Computed values

We ran r2SCAN meta-GGA on ZnIn2 [Fm-3m] and found that its energy above hull is 2 meV/atom. We ran r²SCAN with HSE06 band edges on an O interstitial (O_i) in YP5O14 [C2/c] and found that its transition level above valence band (+2/+1) is 0.20 eV. When Ca2Mg3Ir2 [C2/m] is calculated with r2SCAN meta-GGA, the quadrupole coupling size (Ir) is 290 MHz and the highest NQR line (Ir) is 165 MHz. When Sc incorporated on the Al sublattice (Sc_Al) in α-Al2O3 [R-3c] (under the most favorable growth conditions for the defect) is calculated with r²SCAN with HSE06 band edges, the formation energy with Fermi level in mid gap is 1.06 eV. When the 197Au Mössbauer spectrum of V6AuAl [Pm-3] is calculated with r2SCAN meta-GGA, the quadrupole splitting (Au) is 0.35 mm/s, the field gradient Vzz (Au) is 3.30 ×10²¹ V/m² and the field gradient's asymmetry (Au) is 0.00. We ran r2SCAN meta-GGA on Mg3Pt2Ga [Ibam] and found that its field gradient Vzz (Pt) is -9.38 ×10²¹ V/m² and its field gradient's asymmetry (Pt) is 0.38. We ran HSE06 hybrid DFT on Mg incorporated on the Al sublattice (Mg_Al) in rhombohedral LaAlO3 (remark: shallow levels aren't counted) and found that its highest stable charge is 2 e and its lowest stable charge is -1 e. When the 193Ir Mössbauer spectrum of Zr3IrGa3 [Cmcm] is calculated with r2SCAN meta-GGA, the quadrupole splitting (Ir) is -1.90 mm/s, the field gradient Vzz (Ir) is -12.0 ×10²¹ V/m² and the field gradient's asymmetry (Ir) is 0.36.